Ca2ZnGa3 in Cm, no. 8 by r²SCAN -> median-to-maximum ratio of the plasma frequencies along the three principal axes 0.88, α_sol (flat surface) 45 %, visible light transmittance of a film 200 nm thick 0.00 %, LSPR quality factor −ε′/ε″ (λ = 555 nm) 0.00, optical reflectivity at a wavelength of 555 nm 57 %, absolute reflectance anisotropy between polarizations at 555 nm 4 points
Heusler Ni2HfAl by r²SCAN -> median-to-maximum ratio of the plasma frequencies along the three principal axes 1, α_sol (flat surface) 46 %, visible light transmittance of a film 10 nm thick 33 %, LSPR quality factor −ε′/ε″ (λ = 633 nm) 0.00, optical reflectivity at a wavelength of 633 nm 33 %, absolute reflectance anisotropy between polarizations at 633 nm 0 points
NbCuGe in Pnma, no. 62 by r²SCAN -> median-to-maximum ratio of the plasma frequencies along the three principal axes 0.90, α_sol (flat surface) 46 %, visible light transmittance of a film 10 nm thick 22 %, LSPR quality factor −ε′/ε″ (λ = 633 nm) 0.00, optical reflectivity at a wavelength of 633 nm 51 %, absolute reflectance anisotropy between polarizations at 633 nm 3 points
TiTa5C6 in C2/m, no. 12 by r²SCAN -> median-to-maximum ratio of the plasma frequencies along the three principal axes 0.99, α_sol (flat surface) 36 %, visible light transmittance of a film 10 nm thick 49 %, LSPR quality factor −ε′/ε″ (λ = 633 nm) 0.63, optical reflectivity at a wavelength of 633 nm 57 %, absolute reflectance anisotropy between polarizations at 633 nm 1 points
HfTi4N4 in I4/m by r²SCAN -> median-to-maximum ratio of the plasma frequencies along the three principal axes 0.89, α_sol (flat surface) 36 %, visible light transmittance of a film 10 nm thick 24 %, LSPR quality factor −ε′/ε″ (λ = 633 nm) 0.33, optical reflectivity at a wavelength of 633 nm 65 %, absolute reflectance anisotropy between polarizations at 633 nm 4 points
TiMoAs2 in Pmc2_1, no. 26 by r²SCAN -> median-to-maximum ratio of the plasma frequencies along the three principal axes 0.85, α_sol (flat surface) 48 %, visible light transmittance of a film 200 nm thick 0.00 %, LSPR quality factor −ε′/ε″ (λ = 555 nm) 0.00, optical reflectivity at a wavelength of 555 nm 50 %, absolute reflectance anisotropy between polarizations at 555 nm 6 points
Dy3Pd2In3 in Cmcm, no. 63 by r²SCAN+rVV10 -> median-to-maximum ratio of the plasma frequencies along the three principal axes 0.72, α_sol (flat surface) 40 %, visible light transmittance of a film 200 nm thick 0.00 %, LSPR quality factor −ε′/ε″ (λ = 555 nm) 0.26, optical reflectivity at a wavelength of 555 nm 51 %, absolute reflectance anisotropy between polarizations at 555 nm 18 points
vanadium ditelluride in C2/m, no. 12 by r²SCAN+rVV10 -> median-to-maximum ratio of the plasma frequencies along the three principal axes 0.87, α_sol (flat surface) 55 %, visible light transmittance of a film 10 nm thick 33 %, LSPR quality factor −ε′/ε″ (λ = 633 nm) 0.00, optical reflectivity at a wavelength of 633 nm 44 %, absolute reflectance anisotropy between polarizations at 633 nm 13 points